Computed values

[transition-state theory on RPBE with r²SCAN+rVV10's prefactor] a single Ti adatom on Au(111) under 1.5% of biaxial tension (remark: not checked against measurements; the prefactor is assumed, and may be tenfold off; only a scale, as the barrier is under 3 kT): exchange rate per path with a surface atom at 25 °C = 1.9e+11 s⁻¹, exchange rate per path with a surface atom at 100 °C = 3.4e+11 s⁻¹, exchange rate per path with a surface atom at 250 °C = 6.6e+11 s⁻¹, exchange rate per path with a surface atom at 400 °C = 9.6e+11 s⁻¹
[transition-state theory on r²SCAN+rVV10 with PBEsol's prefactor] single Au atom adsorbed on Mo(100) (remark: this method missed its lab check on barriers; the slab's magnetism may be an artefact): jump rate per path in the next-easiest direction after the easiest at 25 °C = 1800 s⁻¹, jump rate per path in the next-easiest direction after the easiest at 100 °C = 110000 s⁻¹, jump rate per path in the next-easiest direction after the easiest at 250 °C = 1.2e+07 s⁻¹, jump rate per path in the next-easiest direction after the easiest at 400 °C = 1.7e+08 s⁻¹
[r²SCAN+rVV10 on rev-vdW-DF2 geometries] clean TiN(100) surface, ordered monolayer of the carboxylic acid C7HF5O2 (R-COOH → RCOO* + ½ H2, R = pentafluorophenyl), 2.8 molecules per nm², 1 per cell (remark: not checked against measurements): reaction energy per molecule relative to the uncoated surface and gas-phase molecules (negative = favorable) = -2.96 eV, φ (uncoated substrate) = 2.80 eV
[RPBE//rev-vdW-DF2] elementary step CH3CH2I* → CH3CHI* + H* on Rh(111) precovered with 1.9 cyclopentadienyl groups per nm², 1.57 nm² cell (remark: only an estimate, as no saddle converged; a reactant or product has no intact minimum; further bonds break past the saddle; the reactant is unbound in this method, so this means little): energy barrier for the surface reaction from the adsorbed initial state = 0.66 eV
[PBE0-D3(BJ)//ωB97X-D3(BJ)] the reactant complex of the gas-phase oxidative addition RhH(CO)3 + H2S → RhH2(SH)(CO)3, singlet (remark: not checked against measurements): ΔH_298 with respect to the isolated reactants = -32.0 kJ mol⁻¹
[PBEsol ΔSCF on HSE06+D3(BJ) geometries] amorphous HfO2 on monolayer WSe2, W atom (bonded to 1 H at 2.05 Å and 5 Se at 2.50 to 2.53 Å; bonded to the added H; 3.1 Å into the monolayer WSe2 from the other interface) at a Se vacancy with added 2 H (charge +2; 1.3 Å into the monolayer WSe2 from the interface) in a stack (remark: atoms' shifts narrowly missed their lab check; one small model of the interface): W 4f BE shift with respect to the mean line of pristine 1L WSe2 = 0.61 eV, initial-state part of the W 4f shift (relative to the mean line inside the monolayer WSe2 without the defect) = 0.68 eV, final-state (screening) part of the W 4f shift (relative to the mean line inside the monolayer WSe2 without the defect) = -0.07 eV
[r2SCAN] zinc-blende CdTe (F-43m), F on Te's site next to a vacancy of Cd, charge +1, atom: F with 2 Cd at 2.20 Å, part of the defect: ground-state partial charge on fluorine from Bader analysis = -0.78 e
[r2SCAN] TaSi2 (#180), vacancy-mediated migration of Ca, on Si's site, paired with a vacancy of Si (remark: not checked against measurements): binding energy of the solute–vacancy pair (positive values mean binding) = 1.47 eV
[r²SCAN+rVV10] single Zr adatom at a close-packed step of Ir(100) (remark: this method missed its lab check on barriers): activation energy for adatom hopping on the upper terrace = 1.010 eV, diffusion barrier for hopping along the lower step edge = 0.676 eV, step-edge crossing barrier for a downward hop, referenced to the adatom at the upper edge = 1.789 eV, Ehrlich–Schwoebel barrier for hopping (step-descent saddle energy minus terrace saddle energy) = 0.988 eV, push-out barrier for step descent, from the upper edge = 1.514 eV, Schwoebel barrier for exchange at the step edge (descent saddle less terrace saddle) = 0.714 eV
[r2SCAN] extra antimony atom in phosphosilicate glass with a 1:8 P-to-Si ratio, charge +1, mean over cells' lowest sites (remark: this method missed its lab check; the glass is a bond-switching model): nearest-neighbour distance from Sb = 2.05 Å
[PBEsol on HSE06 geometries] α-quartz SiO2 (P3221), S on O's site next to interstitial H, charge 0, spin 1/2, about C1 symmetry, nucleus: O with 2 Si at 1.60 to 1.61 Å, 2.4 Å from the atom with the most spin (remark: this charge is never the stable one): isotropic hyperfine parameter a for ¹⁷O = -29.3 MHz, anisotropic part b of the ¹⁷O hyperfine interaction (A∥ = a_iso + 2b) = -3.80 MHz, eQV_zz/h at the ¹⁷O nucleus = -5.31 MHz, ∫(ρ↑ − ρ↓) dV over the atom's Voronoi cell = 0.025 electrons
[r²SCAN with HSE06 band edges] cubic SrTiO3, Bi incorporated on the Sr sublattice (BiSr) (remark: a further charge may be stable): upper limit of the stable charge-state range = 1 e, lowest thermodynamically stable charge state = 0.00 e